Simulation summary

We ran GGA-PBEsol on intermetallic HfNbNi2 in P4/mmm and found that its lowest Γ-point phonon frequency excluding acoustic modes (imaginary reported as negative) is 95.99 1/cm.

We ran MACE-MPA-0 (machine-learned potential) on C1b MnAuSb (remark: not the ground state) and found that its lowest Γ-point phonon frequency excluding acoustic modes (imaginary reported as negative) is 112.1 1/cm.

When intermetallic Ru3RhCo2Al6 in Cmmm is calculated with PET-OMat-S (machine-learned potential), the lowest Γ-point phonon frequency excluding acoustic modes (imaginary reported as negative) is 121.9 1/cm.

We ran AM05 on the lanthanum scandium nitride LaScN2 in P4/mmm (remark: doubtful: differences from other cells or methods may come from unequal k-meshes, smearings or other settings) and found that its lowest Γ-point phonon frequency excluding acoustic modes (imaginary reported as negative) is -472.4 1/cm.

We ran PW91 on GeSi3 in P3m1 and found that its lowest Γ-point phonon frequency excluding acoustic modes (imaginary reported as negative) is 86.99 1/cm.

We ran EAM (force field) on intermetallic CoPtNi6 in P4/mmm and found that its lowest Γ-point phonon frequency excluding acoustic modes (imaginary reported as negative) is 114.7 1/cm.

When InAlAsSb in P3m1 is calculated with MACE-MPA-0 (machine-learned potential), the lowest Γ-point phonon frequency excluding acoustic modes (imaginary reported as negative) is 44.87 1/cm.

When hexagonal LaCl3 in P63/m (-0.8% (0001) biaxial strain) is calculated with GGA-PBEsol, the lowest Γ-point phonon frequency excluding acoustic modes (imaginary reported as negative) is 83.38 1/cm, the orientationally averaged electronic relative permittivity ε_r,∞ is 3.954, the zero-frequency electronic refractive index (directional average) is 1.989 and the n_e − n_o is 0.088. When unstrained LaCl3 (P63/m) is measured, the refractive index is 1.9 (at 335 nm, at emission peak wavelength). When unstrained LaCl3 (hexagonal, P63/m) is measured, the electronic permittivity is 3.71 (single crystal, in the basal plane, IR reststrahlen reflection fit).

We ran GGA-PBE on ordered Ga0.5Al0.5N in P3m1 and found that its lowest Γ-point phonon frequency excluding acoustic modes (imaginary reported as negative) is 198.0 1/cm.

When B1 ScN (-1.5% (001) biaxial strain) is calculated with GGA-PBEsol, the lowest Γ-point phonon frequency excluding acoustic modes (imaginary reported as negative) is 272.6 1/cm.

We ran EAM (force field) on intermetallic Fe2Co2Pt in R3m and found that its lowest Γ-point phonon frequency excluding acoustic modes (imaginary reported as negative) is 51.88 1/cm.

We ran GGA-PBE on intermetallic Li2MgSn in Fm-3m (keeping the Li2MgPb lattice) and found that its lowest Γ-point phonon frequency excluding acoustic modes (imaginary reported as negative) is 118.5 1/cm.

When hcp Ag in P63/mmc is calculated with PBE+rVV10L, the lowest Γ-point phonon frequency excluding acoustic modes (imaginary reported as negative) is 67.89 1/cm.

We ran PET-OMAD-S (machine-learned potential) on wurtzite MgO in P63mc and found that its lowest Γ-point phonon frequency excluding acoustic modes (imaginary reported as negative) is 185.1 1/cm.

When alpha-SnSe in Pnma (-2.4% (100) biaxial strain) is calculated with LDA, the lowest Γ-point phonon frequency excluding acoustic modes (imaginary reported as negative) is 30.31 1/cm.

We ran GFN1-xTB (tight binding) on In3BN4 in P3m1 and found that its lowest Γ-point phonon frequency excluding acoustic modes (imaginary reported as negative) is -324.9 1/cm.